First-principles data

Calculations on a free-standing (-111) film of 6 cation layers cut from monoclinic (P21/c) HfO2 (2×1 cell, bare) with r2SCAN on r2SCAN+rVV10 geometries (remark: not checked against measurements) yield a surface energy (mean of both faces) of 1.26 J/m2, an energy relative to the bulk monoclinic (P21/c) phase of 285.8 meV per cation and a magnitude of the difference between its faces' vacuum levels of 0.00 eV.
Calculations on an isolated slab with 6 metal-atom layers built from bulk P21/c Hf0.5Zr0.5O2 in the (-111) orientation (alternating Hf and Zr planes, 2×1 supercell, clean surfaces) with PBEsol on r2SCAN+rVV10 geometries (remark: not checked against measurements) yield a surface energy (mean of both faces) of 1.13 J/m2, an energy relative to the bulk monoclinic (P21/c) phase of 257.6 meV per cation and a magnitude of the difference between its faces' vacuum levels of 0.01 eV.
With LDA on r2SCAN+rVV10 geometries, we obtain for a vacuum-separated ZrO2 (210) slab containing 5 cation planes and constructed from the antipolar orthorhombic structure (space group Pbca) (clean slab, indexed to a 10.1 × 5.3 × 5.1 Å bulk cell) (remark: not checked against measurements) a surface energy (mean of both faces) of 1.86 J/m2, an energy relative to the bulk monoclinic (P21/c) phase of 884.6 meV per cation, an energy of the crystal that it was cut from relative to the bulk monoclinic (P21/c) phase of 26.4 meV per cation and a magnitude of the difference between its faces' vacuum levels of 0.10 eV.